{"formula": "tetragonal CaZrIr2Al", "sg": "No. 119", "case": "(1 0 0) surface, 8.4 Å thin film", "xc": "vdW-DF3-opt1", "computed energy gap [eV]": 0.0}
{"formula": "Ta5Fe", "sg": "P4/mmm", "xc": "r2SCAN+rVV10", "electronic DOS in a window of about ±0.2 eV centered on the Fermi energy [states/eV per atom]": 0.852, "spin polarisation near the Fermi level [%]": 6.52, "maximum local spin moment [μB]": 1.707}